DFT results

At the the Bethe-Salpeter equation (on r2SCAN's bands) level, SrLaTaO5 (C2) (gap: HSE06) shows a Bethe-Salpeter binding energy E_b of the first singlet exciton of 0.758 eV and an exciton singlet–triplet splitting of 84.9 meV. According to the Bethe-Salpeter equation (on r2SCAN's bands), K2TlScF6 (F-43m, no. 216) has a Bethe-Salpeter binding energy E_b of the first singlet exciton of 1.659 eV, an energy separation from S_1 to the first bright excitonic state of 0.000 meV, a total oscillator strength per unit volume of the lowest-energy bright exciton of 12.69 per nm³, an oscillator strength f of the lowest-energy bright exciton, maximized over light polarization of 12.7 per nm³ and an exciton singlet–triplet splitting of 1191.3 meV. At the the Bethe-Salpeter equation (on r2SCAN's bands) level, Y6PtI10 (P-1) (gap: HSE06) shows a Bethe-Salpeter binding energy E_b of the first singlet exciton of 0.359 eV, an energy separation from S_1 to the first bright excitonic state of 179 meV and a splitting between the lowest singlet and the first non-dark singlet of 0.000 meV. At the the Bethe-Salpeter equation (on r2SCAN's bands) level, NaLi(BF4)2 (C2/m, no. 12) shows a Bethe-Salpeter binding energy E_b of the first singlet exciton of 2.242 eV, an energy separation from S_1 to the first bright excitonic state of 0.000 meV, a splitting between the lowest singlet and the first non-dark singlet of 0.000 meV, a total oscillator strength per unit volume of the lowest-energy bright exciton of 0.26 per nm³, an oscillator strength f of the lowest-energy bright exciton, maximized over light polarization of 0.8 per nm³ and an exciton singlet–triplet splitting of 224.8 meV. According to the Bethe-Salpeter equation (on r2SCAN's bands), Ca2Mg2TiSiO8 (Pmn21) has a Bethe-Salpeter binding energy E_b of the first singlet exciton of 2.218 eV, an energy separation from S_1 to the first bright excitonic state of 262 meV, a splitting between the lowest singlet and the first non-dark singlet of 0.000 meV, a total oscillator strength per unit volume of the lowest-energy bright exciton of 0.12 per nm³, an oscillator strength f of the lowest-energy bright exciton, maximized over light polarization of 0.4 per nm³ and an exciton singlet–triplet splitting of 311.9 meV. At the the Bethe-Salpeter equation (on r2SCAN's bands) level, tetragonal LiBO2 shows a Bethe-Salpeter binding energy E_b of the first singlet exciton of 0.669 eV, an energy separation from S_1 to the first bright excitonic state of 571 meV and an exciton singlet–triplet splitting of 73.0 meV. According to the Bethe-Salpeter equation (on r2SCAN's bands), LiLuMo2O8 (I-4) has a Bethe-Salpeter binding energy E_b of the first singlet exciton of 1.135 eV, an energy separation from S_1 to the first bright excitonic state of 345 meV, a total oscillator strength per unit volume of the lowest-energy bright exciton of 0.15 per nm³, an oscillator strength f of the lowest-energy bright exciton, maximized over light polarization of 0.4 per nm³ and an exciton singlet–triplet splitting of 168.5 meV. According to the Bethe-Salpeter equation (on r2SCAN's bands), Sr2InTaO6 (P21/c, no. 14) (gap: HSE06) has a Bethe-Salpeter binding energy E_b of the first singlet exciton of 1.097 eV, an energy separation from S_1 to the first bright excitonic state of 241 meV and an exciton singlet–triplet splitting of 283.8 meV. According to the Bethe-Salpeter equation (on r2SCAN's bands), MgSiF6 (P312, no. 149) has a Bethe-Salpeter binding energy E_b of the first singlet exciton of 1.844 eV, an energy separation from S_1 to the first bright excitonic state of 0.000 meV, a total oscillator strength per unit volume of the lowest-energy bright exciton of 0.14 per nm³, an oscillator strength f of the lowest-energy bright exciton, maximized over light polarization of 0.2 per nm³ and an exciton singlet–triplet splitting of 324.0 meV. According to the Bethe-Salpeter equation (on r2SCAN's bands), hafnon (HfSiO4) has a Bethe-Salpeter binding energy E_b of the first singlet exciton of 1.201 eV, an energy separation from S_1 to the first bright excitonic state of 18 meV, a total oscillator strength per unit volume of the lowest-energy bright exciton of 0.13 per nm³, an oscillator strength f of the lowest-energy bright exciton, maximized over light polarization of 0.4 per nm³ and an exciton singlet–triplet splitting of 101.5 meV. At the the Bethe-Salpeter equation (on r2SCAN's bands) level, CaThF6 (P-6) shows a Bethe-Salpeter binding energy E_b of the first singlet exciton of 2.756 eV, an energy separation from S_1 to the first bright excitonic state of 96 meV, a total oscillator strength per unit volume of the lowest-energy bright exciton of 0.50 per nm³, an oscillator strength f of the lowest-energy bright exciton, maximized over light polarization of 1.5 per nm³ and an exciton singlet–triplet splitting of 123.7 meV. According to the Bethe-Salpeter equation (on r2SCAN's bands), Cs2NaAcI6 (P21/c, no. 14) (gap: HSE06) has a Bethe-Salpeter binding energy E_b of the first singlet exciton of 1.263 eV, a splitting between the lowest singlet and the first non-dark singlet of 87 meV and an exciton singlet–triplet splitting of 177.0 meV. At the the Bethe-Salpeter equation (on r2SCAN's bands) level, berlinite (AlPO4) (P3121) shows a Bethe-Salpeter binding energy E_b of the first singlet exciton of 1.196 eV, an energy separation from S_1 to the first bright excitonic state of 1085 meV, a splitting between the lowest singlet and the first non-dark singlet of 58 meV, a total oscillator strength per unit volume of the lowest-energy bright exciton of 0.22 per nm³, an oscillator strength f of the lowest-energy bright exciton, maximized over light polarization of 0.7 per nm³ and an exciton singlet–triplet splitting of 197.8 meV. At the the Bethe-Salpeter equation (on r2SCAN's bands) level, Cs4RbBr5 (R-3m, no. 166) (gap: HSE06) shows a Bethe-Salpeter binding energy E_b of the first singlet exciton of 0.623 eV, an energy separation from S_1 to the first bright excitonic state of 0.000 meV, a total oscillator strength per unit volume of the lowest-energy bright exciton of 3.15 per nm³, an oscillator strength f of the lowest-energy bright exciton, maximized over light polarization of 9.5 per nm³ and an exciton singlet–triplet splitting of 151.7 meV. According to the Bethe-Salpeter equation (on r2SCAN's bands), K2C3O4F6 (Cm) has a Bethe-Salpeter binding energy E_b of the first singlet exciton of 3.604 eV, an energy separation from S_1 to the first bright excitonic state of 1699 meV, a splitting between the lowest singlet and the first non-dark singlet of 1699 meV, a total oscillator strength per unit volume of the lowest-energy bright exciton of 0.23 per nm³, an oscillator strength f of the lowest-energy bright exciton, maximized over light polarization of 0.7 per nm³ and an exciton singlet–triplet splitting of 1120.2 meV. At the the Bethe-Salpeter equation (on r2SCAN's bands) level, SrO (P63/mmc, no. 194) shows a Bethe-Salpeter binding energy E_b of the first singlet exciton of 0.622 eV, an energy separation from S_1 to the first bright excitonic state of 87 meV, a total oscillator strength per unit volume of the lowest-energy bright exciton of 1.42 per nm³, an oscillator strength f of the lowest-energy bright exciton, maximized over light polarization of 4.3 per nm³ and an exciton singlet–triplet splitting of 33.4 meV. According to the Bethe-Salpeter equation (on r2SCAN's bands), Lu2Hf2O7 (P1, no. 1) has a Bethe-Salpeter binding energy E_b of the first singlet exciton of 0.806 eV, an energy separation from S_1 to the first bright excitonic state of 256 meV, a splitting between the lowest singlet and the first non-dark singlet of 182 meV and an exciton singlet–triplet splitting of 47.9 meV. Experiment gives SiO2 (P3221) an exciton binding energy of 0.6 eV (α-quartz, single crystal, approximate, absorption edge minus first exciton peak). According to the Bethe-Salpeter equation (on r2SCAN's bands), α-quartz SiO2 (P3221) has a Bethe-Salpeter binding energy E_b of the first singlet exciton of 1.245 eV, an energy separation from S_1 to the first bright excitonic state of 1063 meV and an exciton singlet–triplet splitting of 236.6 meV. At the the Bethe-Salpeter equation (on r2SCAN's bands) level, ThOF2 (P21/m, no. 11) (gap: HSE06) shows a Bethe-Salpeter binding energy E_b of the first singlet exciton of 1.838 eV, an energy separation from S_1 to the first bright excitonic state of 51 meV, a total oscillator strength per unit volume of the lowest-energy bright exciton of 0.94 per nm³, an oscillator strength f of the lowest-energy bright exciton, maximized over light polarization of 2.8 per nm³ and an exciton singlet–triplet splitting of 71.0 meV. According to the Bethe-Salpeter equation (on r2SCAN's bands), Fr2NaSbCl6 (Fm-3m, no. 225) has a Bethe-Salpeter binding energy E_b of the first singlet exciton of 0.826 eV, an energy separation from S_1 to the first bright excitonic state of 0.000 meV, a splitting between the lowest singlet and the first non-dark singlet of 0.000 meV, a total oscillator strength per unit volume of the lowest-energy bright exciton of 2.85 per nm³, an oscillator strength f of the lowest-energy bright exciton, maximized over light polarization of 2.9 per nm³ and an exciton singlet–triplet splitting of 1035.2 meV. At the the Bethe-Salpeter equation (on r2SCAN's bands) level, Cs3OCl (R-3, no. 148) (gap: HSE06) shows a Bethe-Salpeter binding energy E_b of the first singlet exciton of 0.679 eV, an energy separation from S_1 to the first bright excitonic state of 318 meV, a total oscillator strength per unit volume of the lowest-energy bright exciton of 0.20 per nm³, an oscillator strength f of the lowest-energy bright exciton, maximized over light polarization of 0.3 per nm³ and an exciton singlet–triplet splitting of 25.7 meV. According to the Bethe-Salpeter equation (on r2SCAN's bands), Na6TaNbSe8 (F-43m) has a Bethe-Salpeter binding energy E_b of the first singlet exciton of 2.428 eV, an energy separation from S_1 to the first bright excitonic state of 254 meV, a splitting between the lowest singlet and the first non-dark singlet of 254 meV, a total oscillator strength per unit volume of the lowest-energy bright exciton of 0.15 per nm³, an oscillator strength f of the lowest-energy bright exciton, maximized over light polarization of 0.1 per nm³ and an exciton singlet–triplet splitting of 269.8 meV. At the the Bethe-Salpeter equation (on r2SCAN's bands) level, Rb2NbSCl5 (I4mm, no. 107) shows a Bethe-Salpeter binding energy E_b of the first singlet exciton of 1.778 eV, an energy separation from S_1 to the first bright excitonic state of 707 meV, a total oscillator strength per unit volume of the lowest-energy bright exciton of 0.21 per nm³, an oscillator strength f of the lowest-energy bright exciton, maximized over light polarization of 0.3 per nm³ and an exciton singlet–triplet splitting of 234.1 meV. According to the Bethe-Salpeter equation (on r2SCAN's bands), LiPO3 (C2/c) (gap: HSE06) has a Bethe-Salpeter binding energy E_b of the first singlet exciton of 1.267 eV, an energy separation from S_1 to the first bright excitonic state of 18 meV, a total oscillator strength per unit volume of the lowest-energy bright exciton of 0.20 per nm³, an oscillator strength f of the lowest-energy bright exciton, maximized over light polarization of 0.6 per nm³ and an exciton singlet–triplet splitting of 277.6 meV. According to the Bethe-Salpeter equation (on r2SCAN's bands), MgS2O7 (P21, no. 4) has a Bethe-Salpeter binding energy E_b of the first singlet exciton of 2.267 eV, a splitting between the lowest singlet and the first non-dark singlet of 412 meV and an exciton singlet–triplet splitting of 300.8 meV. At the the Bethe-Salpeter equation (on r2SCAN's bands) level, Cs2PbF6 (Fm-3m, no. 225) shows a Bethe-Salpeter binding energy E_b of the first singlet exciton of 2.824 eV, an energy separation from S_1 to the first bright excitonic state of 544 meV, a total oscillator strength per unit volume of the lowest-energy bright exciton of 1.73 per nm³, an oscillator strength f of the lowest-energy bright exciton, maximized over light polarization of 1.7 per nm³ and an exciton singlet–triplet splitting of 912.8 meV. At the the Bethe-Salpeter equation (on r2SCAN's bands) level, Cs2PtF6 (P-3m1, no. 164) shows a Bethe-Salpeter binding energy E_b of the first singlet exciton of 4.395 eV and an exciton singlet–triplet splitting of 510.9 meV. According to the Bethe-Salpeter equation (on r2SCAN's bands), K2NaAlH5 (Pmm2, no. 25) (gap: G0W0) has a Bethe-Salpeter binding energy E_b of the first singlet exciton of 0.662 eV, a splitting between the lowest singlet and the first non-dark singlet of 655 meV and an exciton singlet–triplet splitting of 204.0 meV. At the the Bethe-Salpeter equation (on r2SCAN's bands) level, RbNaZrF6 (F-43m, no. 216) shows a Bethe-Salpeter binding energy E_b of the first singlet exciton of 3.957 eV, an energy separation from S_1 to the first bright excitonic state of 487 meV, a splitting between the lowest singlet and the first non-dark singlet of 203 meV, a total oscillator strength per unit volume of the lowest-energy bright exciton of 0.34 per nm³, an oscillator strength f of the lowest-energy bright exciton, maximized over light polarization of 0.3 per nm³ and an exciton singlet–triplet splitting of 321.5 meV. At the the Bethe-Salpeter equation (on r2SCAN's bands) level, Li2Ba2TeO6 (R-3m) shows a Bethe-Salpeter binding energy E_b of the first singlet exciton of 0.619 eV and an exciton singlet–triplet splitting of 186.9 meV. At the the Bethe-Salpeter equation (on r2SCAN's bands) level, CsTlPdF6 (F-43m, no. 216) (gap: HSE06) shows a Bethe-Salpeter binding energy E_b of the first singlet exciton of 3.432 eV and an exciton singlet–triplet splitting of 493.9 meV. At the the Bethe-Salpeter equation (on r2SCAN's bands) level, Cs3NaLiF5 (Cm, no. 8) shows a Bethe-Salpeter binding energy E_b of the first singlet exciton of 1.459 eV, an energy separation from S_1 to the first bright excitonic state of 0.000 meV, a total oscillator strength per unit volume of the lowest-energy bright exciton of 0.81 per nm³, an oscillator strength f of the lowest-energy bright exciton, maximized over light polarization of 2.4 per nm³ and an exciton singlet–triplet splitting of 154.3 meV.